Simulation summary

Ag2LaSb2 in Cmcm, orthorhombic
functional: r2SCAN+rVV10
CIE 1976 lightness: 74
color coordinate a*: 2
CIELAB b*: -1
C*: 3

Pd2LaP in Cmcm, orthorhombic
functional: r2SCAN meta-GGA
CIE 1976 lightness: 69
color coordinate a*: 1
CIELAB b*: -2
C*: 2

Mn2Co2Ni2InAl in P-4m2
functional: r2SCAN meta-GGA
CIE 1976 lightness: 77
color coordinate a*: -2
CIELAB b*: 11
C*: 11

Rh4CaSi3 in P4/mmm, tetragonal
functional: r2SCAN meta-GGA
CIE 1976 lightness: 79
color coordinate a*: -4
CIELAB b*: 7
C*: 8

BaCaPtGa in Amm2
functional: r2SCAN meta-GGA
CIE 1976 lightness: 76
color coordinate a*: -2
CIELAB b*: 3
C*: 4

YTiB4 in P6/mmm
functional: r2SCAN meta-GGA
CIE 1976 lightness: 73
color coordinate a*: -3
CIELAB b*: 0.00
C*: 3

Ag7Au3In2 in Cmmm
functional: r2SCAN meta-GGA
CIE 1976 lightness: 94
color coordinate a*: -1
CIELAB b*: 5
C*: 5

Ba2Cu6GaAl in R-3m
functional: r2SCAN meta-GGA
CIE 1976 lightness: 82
color coordinate a*: 0.00
CIELAB b*: 14
C*: 14

VPN3 in Amm2
functional: r2SCAN meta-GGA
CIE 1976 lightness: 60
color coordinate a*: 0.00
CIELAB b*: 1
C*: 1

RuCoMnSb in F-43m, cubic
functional: r2SCAN meta-GGA
CIE 1976 lightness: 75
color coordinate a*: -4
CIELAB b*: -2
C*: 4

Be2Rb3F8 in R-3m, rhombohedral
functional: r2SCAN meta-GGA
CIE 1976 lightness: 23
color coordinate a*: 0.00
CIELAB b*: 15
C*: 15

Au6La2Ca in P6/mmm, hexagonal
functional: r2SCAN meta-GGA
CIE 1976 lightness: 76
color coordinate a*: 0.00
CIELAB b*: 13
C*: 13

La3Ge3Br2 in C2/m, monoclinic
functional: r2SCAN+rVV10
CIE 1976 lightness: 67
color coordinate a*: -1
CIELAB b*: -2
C*: 3

AgCuCa2 in P2_1/m, monoclinic
functional: r2SCAN meta-GGA
CIE 1976 lightness: 87
color coordinate a*: -4
CIELAB b*: 7
C*: 9

SnAgPu in P6_3/mmc, hexagonal
functional: r2SCAN meta-GGA
CIE 1976 lightness: 78
color coordinate a*: -1
CIELAB b*: 4
C*: 4

Bi2InTe4 in R-3m
functional: r2SCAN+rVV10
CIE 1976 lightness: 79
color coordinate a*: -1
CIELAB b*: -9
C*: 9

YScS in P3m1
functional: r2SCAN meta-GGA
CIE 1976 lightness: 70
color coordinate a*: -1
CIELAB b*: 2
C*: 2

Al6ZnAg5 in C2/m, monoclinic
functional: r2SCAN meta-GGA
CIE 1976 lightness: 89
color coordinate a*: 2
CIELAB b*: 2
C*: 3

Rh3Li in Imm2, orthorhombic
functional: r2SCAN meta-GGA
CIE 1976 lightness: 89
color coordinate a*: 0.00
CIELAB b*: 1
C*: 1

Sc4Y5 in I4/mmm, tetragonal
functional: r2SCAN meta-GGA
CIE 1976 lightness: 77
color coordinate a*: 1
CIELAB b*: 4
C*: 5

CaGa2Al2 in I4/mmm
functional: r2SCAN meta-GGA
CIE 1976 lightness: 82
color coordinate a*: -6
CIELAB b*: 1
C*: 6

BaRhGa2 in Cmcm
functional: r2SCAN meta-GGA
CIE 1976 lightness: 76
color coordinate a*: 2
CIELAB b*: 10
C*: 10

SnPd2Li in Fm-3m, cubic
functional: r2SCAN meta-GGA
CIE 1976 lightness: 79
color coordinate a*: 8
CIELAB b*: 22
C*: 24

ZnAg5Sr6 in Cmmm, orthorhombic
functional: r2SCAN meta-GGA
CIE 1976 lightness: 70
color coordinate a*: 1
CIELAB b*: -10
C*: 10